[rev-vdW-DF2] MoH2Cp2 adsorbed on Mo(110) precovered with 6.8 O per nm², 1.75 nm² cell: shortest molybdenum-molybdenum bond from adsorbate to surface = 2.60 Å, d_min(C–Mo), adsorbate C to surface Mo = 2.23 Å, d_min(H–Mo), adsorbate H to surface Mo = 1.92 Å, d_max(C-C) within the adsorbate = 1.51 Å, longest Mo–C bond in the adsorbed species = 2.40 Å, longest Mo–H bond in the adsorbed species = 1.91 Å